TaPtSe4 in P2/m, no. 10 was studied in PBE (remark: doubtful: it includes the strain energy of another functional's geometry), where its formation energy equals -0.5 eV per atom.
Within MACE-MPA-0 (machine-learned potential), Hf2TaNiSi4 in Pm is found to have a formation energy of -0.5 eV per atom.